First-principles data

Task: estimate the DFT (r2SCAN) result for oxygen-vacancy–fluorine complex near the interface of an amorphous SiO₂ film on amorphous InGaZnO₄ (2.2 Å into the amorphous InGaZnO4 from interface 1) (remark: one site in one model; a lower structure may be missing; not checked against measurements).
Answer: binding energy relative to interstitial F 5.1 Å into amorphous InGaZnO₄, bound positive, Fermi level at the amorphous InGaZnO₄ valence band edge 1.12 eV, Eb(F) referenced to F interstitial 5.1 Å inside a-InGaZnO₄, bound > 0, EF = midgap of a-InGaZnO₄ 2.16 eV and Eb(F) referenced to F interstitial 5.1 Å inside a-InGaZnO₄, bound > 0, EF = EC of a-InGaZnO₄ 2.16 eV